At the r²SCAN level, Ga4AlP2As3 (No. 160) shows a mh* (harmonic average over directions) of 0.204 m_e.

According to GGA-PBEsol, ilmenite-type zinc metastannate (No. 148) has a mh* (harmonic average over directions) of 2.528 m_e and an ω_max(Γ) of the simulation cell of 605.7 1/cm.

According to PBE+D3(BJ), Ti3F6Br4Cl2 (C2/m) has a mh* (harmonic average over directions) of 1.510 m_e and an ω_max(Γ) of the simulation cell of 586.2 1/cm.

According to GGA-PBEsol, Ge2SSe (Pmc21) has a mh* (harmonic average over directions) of 0.433 m_e.

At the WC level, Al5InPAs5 (No. 6) shows a mh* (harmonic average over directions) of 0.231 m_e.

At the r²SCAN+D3(BJ) level, 1T-hafnium disulfide (No. 164) shows a mh* (harmonic average over directions) of 0.784 m_e.

According to PBEsol+D3(BJ), Cd2HgZnTe4 (C2) has a mh* (harmonic average over directions) of 0.128 m_e.

According to WC, Bi2LaFeO6 (No. 146) (remark: doubtful) has a mh* (harmonic average over directions) of 2.117 m_e.

At the GGA-PBEsol level, bismuth sodium titanate (No. 146) shows a mh* (harmonic average over directions) of 2.142 m_e.

According to GGA-PBE, ScInGaN3 (No. 11) has a mh* (harmonic average over directions) of 0.634 m_e, an arithmetic mean of the Voigt and Reuss shear moduli of 95.27 GPa, a VRH-averaged elastic modulus E of 243.3 GPa, a polycrystalline Poisson's ratio ν (Hill average) of 0.277 and a polycrystalline P-wave velocity of 6.869 km s⁻¹.

At the GGA-PBEsol level, InGaAl2O6 (No. 146) (remark: doubtful) shows a mh* (harmonic average over directions) of 1.592 m_e.

At the GGA-PBEsol level, HfGeSi4N8 (No. 1) (remark: doubtful) shows a mh* (harmonic average over directions) of 1.465 m_e.

At the GGA-PBEsol level, InScZnO4 (No. 160) shows a mh* (harmonic average over directions) of 1.938 m_e, an arithmetic mean of the Voigt and Reuss shear moduli of 53.29 GPa, a VRH-averaged elastic modulus E of 144.0 GPa, a single-crystal elastic constant C11 of 254.5 GPa and a single-crystal elastic constant C12 of 161.7 GPa.

According to r²SCAN, In3Al3SbP2As3 (No. 157) has a mh* (harmonic average over directions) of 0.220 m_e, an arithmetic mean of the Voigt and Reuss shear moduli of 35.04 GPa, a VRH-averaged elastic modulus E of 89.42 GPa, an ω_max(Γ) of the simulation cell of 391.8 1/cm, a polycrystalline Poisson's ratio ν (Hill average) of 0.276 and an empirically predicted hardness HV of 5.291 GPa.

According to r²SCAN, In3Al3AsP5 (No. 8) has a mh* (harmonic average over directions) of 0.338 m_e and a ΔE_mix vs. Cm InAlAs2 and Cm InAlP2 of 3.185 meV atom⁻¹.

According to rev-vdW-DF2, 2H-WSSe (No. 186) has a mh* (harmonic average over directions) of 0.775 m_e.

According to optB88-vdW, a sheet of CdGeBr4Cl2 (remark: doubtful) has a mh* (harmonic average over directions) of 2.107 m_e.

According to GGA-PBEsol, Rb2Pb2Sn2O7 (No. 147) (remark: doubtful) has a mh* (harmonic average over directions) of 3.256 m_e.

According to PBE+D3(BJ), NaBiSSe (No. 160) (remark: doubtful) has a mh* (harmonic average over directions) of 0.774 m_e.

According to GGA-PBEsol, KLiBi2Al2Ta2O12 (No. 107) (remark: doubtful) has a mh* (harmonic average over directions) of 1.471 m_e.

At the SCAN level, TlInTe5 (I-4) shows a mh* (harmonic average over directions) of 0.353 m_e and a ΔE_mix vs. I4/m In2Te5 and I4/m Tl2Te5 of 0.986 meV atom⁻¹.

According to GGA-PBEsol, Rb2CdI3Cl (No. 71) (remark: doubtful) has a mh* (harmonic average over directions) of 1.285 m_e.

According to GGA-PBEsol, Al3GaSbAs3 (No. 160) has a mh* (harmonic average over directions) of 0.158 m_e, an arithmetic mean of the Voigt and Reuss shear moduli of 36.78 GPa, a VRH-averaged elastic modulus E of 93.05 GPa, an ω_max(Γ) of the simulation cell of 368.2 1/cm and a ΔE_mix vs. P-43m Al3GaSb4 and P-43m Al3GaAs4 of 26.61 meV atom⁻¹.

At the r²SCAN+rVV10 level, a nanosheet of cadmium iodide (No. 160) (3 layers) shows a mh* (harmonic average over directions) of 0.601 m_e.

At the PBE+D3(BJ) level, a nanosheet of HfSn2S6 (No. 12) (1 layer) shows a mh* (harmonic average over directions) of 0.378 m_e.

At the vdW-DF-C09 level, YAl3P3N (No. 8) shows a mh* (harmonic average over directions) of 0.476 m_e and a ΔE_mix vs. Cm YAl3N4 and Cm YAl3P4 of -77.63 meV atom⁻¹.

According to GGA-PBEsol, Sn4Si3GeO16 (Immm) has a mh* (harmonic average over directions) of 1.319 m_e, an arithmetic mean of the Voigt and Reuss shear moduli of 121.8 GPa, a VRH-averaged elastic modulus E of 311.2 GPa, an ω_max(Γ) of the simulation cell of 815.4 1/cm and a ΔE_mix vs. Cmmm SnGeO4 and Cmmm SnSiO4 of 2.738 meV atom⁻¹.

According to GGA-PBEsol, scandium aluminate (No. 161) has a mh* (harmonic average over directions) of 1.062 m_e, an arithmetic mean of the Voigt and Reuss shear moduli of 103.3 GPa, a VRH-averaged elastic modulus E of 262.3 GPa, a single-crystal elastic constant C11 of 383.4 GPa, a single-crystal elastic constant C12 of 178.1 GPa and a single-crystal elastic constant C13 of 99.48 GPa. When ScAlO3 (perovskite, Pnma) is measured, the shear modulus is 140 GPa (isotropic aggregate).

At the r²SCAN level, KRbSn2O3 (No. 166) shows a mh* (harmonic average over directions) of 0.240 m_e, an arithmetic mean of the Voigt and Reuss shear moduli of 24.08 GPa, a VRH-averaged elastic modulus E of 56.89 GPa, a single-crystal elastic constant C11 of 88.31 GPa, a single-crystal elastic constant C12 of 24.69 GPa and a single-crystal elastic constant C13 of 5.52 GPa.

At the GGA-PBE level, Pb3S2Se (No. 164) (remark: doubtful: the gap is so narrow that the bands may be inverted) shows a mh* (harmonic average over directions) of 0.105 m_e.

According to GGA-PBEsol, potassium monofluorophosphate (No. 62) (remark: doubtful) has a mh* (harmonic average over directions) of 3.537 m_e.

At the GGA-PBEsol level, LaSi2TaO8 (I-4m2) shows a mh* (harmonic average over directions) of 1.226 m_e, an arithmetic mean of the Voigt and Reuss shear moduli of 72.56 GPa, a VRH-averaged elastic modulus E of 193.7 GPa, a single-crystal elastic constant C11 of 359.2 GPa and a single-crystal elastic constant C12 of 52.79 GPa.